First-principles data

Ga$_{4}$AlN$_{2}$Sb$_{3}$ in No. 160 by r²SCAN -> average volume per atom 21.4 Å^3/atom
Ti$_{2}$VC$_{2}$Si in No. 156 by r²SCAN -> average volume per atom 11.4 Å^3/atom
PdCu$_{4}$Sb in No. 216 by SCAN -> mean density of states in a window of roughly ±0.2 eV centred on E$_{F}$ 0.382 states/eV per atom
SnVAsO6 in P312 by r²SCAN+SOC (remark: not the ground state) -> mean density of states in a window of roughly ±0.2 eV centred on E$_{F}$ 0.202 states/eV per atom, largest on-site spin moment 1.743 μB, maximum on-site orbital magnetic moment (absolute value) 0.022 μB
Na2AgBi in Cmcm by GGA-PBEsol (remark: without LO-TO splitting) -> top zone-centre optical mode 184 cm^-1
Pt$_{3}$Rh in No. 221, at 2 GPa by WC -> mean density of states in a window of roughly ±0.2 eV centred on E$_{F}$ 1.817 states/eV per atom
monoclinic SiAs, at 1.5 GPa by HSE06+D3(BJ) -> average volume per atom 20.4 Å^3/atom
ordered Rb$_{0.5}$Na$_{0.5}$AgSe in No. 164 by PBEsol+D3(BJ) -> E$_{form}$ -0.61 eV atom⁻¹
post-perovskite MgGeO$_{3}$ in No. 63, +1.5% uniaxial strain along [010] by r²SCAN -> a 2.807 Å, length of lattice vector b 9.482 Å, cell parameter along the c axis 6.907 Å, density 5.236 g/cc, average nearest-neighbour interatomic distance 1.932 Å, distance from oxygen to the closest atom in its first coordination shell 1.898 Å [observed: unstrained MgGeO3 (ilmenite, R-3): density 4.97 g/cm³]
CsTl$_{2}$I$_{3}$ in No. 164 by PET-OMAD-S (machine-learned potential) -> lowest Γ-point phonon frequency excluding acoustic modes (imaginary reported as negative) 29.47 cm^-1
ordered Sn$_{0.5}$Ge$_{0.2}$Si$_{0.3}$ in No. 44, -2.4% biaxial strain in the (100) plane, other dimensions held by r²SCAN -> lowest Γ-point phonon frequency excluding acoustic modes (imaginary reported as negative) 26.67 cm^-1
MgGeTe$_{2}$ in No. 166 by r²SCAN -> harmonic mean of the directional hole effective masses 0.873 m₀
Ca$_{2}$PF in No. 59, +1% biaxial strain in the (001) plane by PBEsol+D3 -> calculated lowest direct bandgap 1.074 eV
Co2AlSi3 in Pn-3m by r²SCAN -> compression modulus 178 GPa
TiPd$_{2}$ in No. 139, +1% uniaxial strain along [100] by LDA -> lowest Γ-point phonon frequency excluding acoustic modes (imaginary reported as negative) 144.6 cm^-1
Sr$_{4}$Ag$_{3}$AuP$_{2}$Sb$_{2}$ in No. 44 by PET-OMAD-S (machine-learned potential) -> compression modulus 54 GPa
ordered Ta$_{1.5}$Nb$_{0.5}$WRu in No. 25 by r²SCAN -> calculated band-gap energy 0.00 eV
Zn2Al3 in R-3m by GGA-PBEsol -> (ρλ)_ab 6.152 10⁻¹⁶ Ω m², ρλ along the c-axis 6.296 10⁻¹⁶ Ω m², Poisson's ratio ν$_{H}$ in the Hill approximation 0.358, longitudinal sound velocity v$_{l}$ (polycrystalline) 5.141 km s⁻¹, polycrystalline transverse sound velocity 2.417 km s⁻¹, Θ$_{D}$ (elastic) 325.1 K
ordered Cd$_{0.25}$Hg$_{0.25}$Zn$_{0.5}$S in No. 160, -3% uniaxial strain along [11-20] by DD-r²SCANH -> calculated band-gap energy 1.90 eV
orthorhombic SiS$_{2}$ by DD-RSH-CAM -> calculated band-gap energy 5.02 eV
NaAg$_{3}$ZrSe$_{4}$ in No. 215, -1% biaxial strain in the (111) plane by GGA-PBEsol -> average volume per atom 26.7 Å^3/atom
Al4SbBi3 in P-43m by TASK -> calculated lowest direct bandgap 1.324 eV
BeZnSi2Bi4 in I-4 by HSE -> E$_{form}$ 0.23 eV atom⁻¹
ZrSiC$_{2}$ in No. 31 by GGA-PBEsol -> mean density of states in a window of roughly ±0.2 eV centred on E$_{F}$ 0.199 states/eV per atom, G$_{Hill}$ 136.6 GPa, VRH Young's modulus 336.5 GPa, Poisson's ratio ν$_{H}$ in the Hill approximation 0.232, longitudinal sound velocity v$_{l}$ (polycrystalline) 8.694 km s⁻¹, polycrystalline transverse sound velocity 5.137 km s⁻¹